Formula, System, Method, Remark, Result
adsorbate-free wurtzite ZnO(10-10), "ligand transfer O* + BF3 → O-BF2* + F*, which hands F to a top Zn atom (originally bonded to 3 O), surface unit cell of 1.34 nm²", r2SCAN+rVV10, -, transition-state Bader charge of the reacting Zn atom 1.35 e; transition-state Bader charge of the reacting O atom -1.51 e; transition-state Bader charge of the reacting B atom 2.48 e; transition-state Bader charge of the reacting F atom -0.76 e
"hydroxylated α-Al2O3(0001), with 15.3 bridging OH per nm²", "reaction O-ZnEt* + H2O → O-Zn(OH)* + C2H6 (co-reactant's ligand exchange; following O-H* + ZnEt2 → O-ZnEt* + C2H6; the grafted Zn is bonded to one O and two OH of the surface), 1.37 nm² cell", r2SCAN+rVV10, the reference surface relaxed to a lower form; charges from the smooth valence density, transition-state Bader charge of the reacting zinc atom 1.26 e; transition-state Bader charge of the reacting carbon atom -0.34 e; transition-state Bader charge of the reacting oxygen atom -1.26 e; transition-state Bader charge of the reacting hydrogen atom 0.41 e